compound & system & theory & remark & charge transition level above the a-Si$_{3}$N$_{4}$ VBM for +2 → +1, at the fixed geometry of the initial charge state [eV] & relaxation energy after the vertical transition from charge +2 to +1 [eV] & mass-weighted structural difference between the equilibrium geometries in charge states +2 and +1 [amu^½ Å] \\
\hline
V_N near the SiO$_{2}$/Si$_{3}$N$_{4}$ interface & within a-Si$_{3}$N$_{4}$, 4.6 Å beyond interface 1, first shell of 3 Si & HSE06 & one site in one model; the glass itself may hold the carrier; not converged with the cell's size; this method missed its lab check; includes rebonding & 2.07 & 1.80 & 2.9 \\